When the (010) surface of Ca3Zn2Ge4 (C2/m) (4.2 Å film) is calculated with GGA-PBEsol, the theoretical electronic band gap is 0.00 eV. When the (11-20) ZnO surface (R3m, no. 160) (9.7 Å thick layer) is calculated with HSE, the theoretical electronic band gap is 2.83 eV. Measurements on bulk ZnO (P63mc) find a band gap of 3.2 eV (bulk). When K2HfHF5 (Amm2, no. 38) is calculated with TASK, the theoretical electronic band gap is 6.84 eV. When the (010) Pd4Cu3In2 surface (C2/m, no. 12) (4.0 Å thick layer) is calculated with HSE, the theoretical electronic band gap is 0.00 eV. When the (10-10) Ca3IrIn3Ge2 surface (P-62m, no. 189) (19.0 Å thick layer) is calculated with r2SCAN+SOC, the theoretical electronic band gap is 0.00 eV. When Rb3ScF6 (Fm-3m, no. 225) is calculated with HISS, the theoretical electronic band gap is 9.28 eV. We ran r²SCAN on InBiO4 (Cmmm, no. 65) and found that its theoretical electronic band gap is 0.00 eV. When a (001) film of AuCuIn (about 14 Å thick (on the ordered crystal's own axes)) is calculated with HSE, the theoretical electronic band gap is 0.00 eV. We ran r²SCAN on YNi2Ge (P63/mmc) and found that its theoretical electronic band gap is 0.00 eV. We ran r²SCAN on SrMgAu (Pnma, no. 62) and found that its theoretical electronic band gap is 0.00 eV. We ran HSE on the (001) surface of CoCu8 (I4/mmm) (5.3 Å film) and found that its theoretical electronic band gap is 0.00 eV. We ran HSE on AuCu2Sn3 (R-3, no. 148) and found that its theoretical electronic band gap is 0.00 eV. We ran HSE on NbMnNiGa (F-43m, no. 216) and found that its theoretical electronic band gap is 0.00 eV. When a sheet of W3MoS7Se (Pm) (2 layers) is calculated with HSE06@PBE, the theoretical electronic band gap is 1.72 eV. When Mg2GeO4 (Fd-3m) is calculated with DD-r2SCANH, the theoretical electronic band gap is 6.76 eV. When Mg2GeO4 (spinel, Fd-3m) is measured, the optical gap is 5.1 eV (film, spectroscopic ellipsometry). We ran PBEsol+D3(BJ) on As2SO2 (C2, no. 5) and found that its theoretical electronic band gap is 2.25 eV.